Heusler LuPd2Sn by DFT (r2SCAN) -> net magnetic moment 0.00 μB per atom